Calculated properties

We ran GGA-PBE on GaSb in Immm, #71 and found that its density of states within about 0.2 eV of the Fermi level is 0.407 states/eV per atom, its mean Fermi velocity is 12.10 10⁵ m/s and its energy relative to the zinc blende structure is 191.9 meV/atom. We ran GGA-PBE on SrCuO$_{2}$ in P4/mmm, #123 (using the CaCuO$_{2}$ cell parameters) and found that its elastic Debye temperature is 555.0 K. When InAlSb2 in R3m (on the lattice of GaAlSb2) is calculated with GGA-PBE, the bulk modulus is 65 GPa. When MgPtAgGa in F-43m (at 8 GPa) is calculated with GGA-PBE, the volume is 15.6 Å³ per atom.